First-principles data

The initial uptake of (cyclopentadienyl)tris(dimethylamido)hafnium after the inhibitor 1-hexyne (100 Pa; a full layer wherever it stays) on bare W(110) versus amorphous SiO2 with 4.1 OH per nm² (precursor at 10 Pa) was studied in transition-state theory on r2SCAN+rVV10 (no better than guessing on published processes) (remark: this method missed its lab check on sticking probabilities; first steps on ideal surfaces, not a film's selectivity; one patch of a glass that a learned potential made; the slab has a lower form; this approach missed its lab check on selectivity; uptake on W(110) is rough), where its base-10 logarithm of the uptake rate on W(110) relative to SiO2 at 150 °C equals -63.6, its base-10 logarithm of the uptake rate on W(110) relative to SiO2 at 250 °C equals -53.6 and its base-10 logarithm of the uptake rate on W(110) relative to SiO2 at 350 °C equals -46.7.